DFT results

PBEsol predicts that Rb2NbVO6 (space group P21/m) has a magnetic moment of 0.00 μ_B/atom.

r2SCAN gives Ti$_3$GeC$_2$ MAX phase a magnetic moment of 0.00 μ_B/atom.

r2SCAN+rVV10 gives monoclinic Hg$_2$InSe$_3$I (space group P2$_1$) a magnetic moment of 0.00 μ_B/atom.

r2SCAN+rVV10 gives tetragonal KLiBe$_2$F$_6$ (space group P4$_2$/n) a magnetic moment of 0.00 μ_B/atom.